Computed values

KNaMnH6 (F-43m) | r2SCAN meta-GGA | calculated band gap: 3.33 eV
K3H2F (Immm), (100) facet, 5.8 Å film | r²SCAN+rVV10 | calculated band gap: 3.14 eV
ZrPtGa2 (Pnma), (001) facet, 14.8 Å film | HSE06 hybrid DFT | calculated band gap: 0.00 eV
ScInSe2 (R-3m) | evGW@r²SCAN | calculated band gap: 0.61 eV